r²SCAN with HSE06 band edges predicts that a vacant Ga site (VGa) in Al7GaO12 in R-3, #148 (in the growth limit that most favours this defect) has a formation energy (E_F = E_g/2) of 1.59 eV.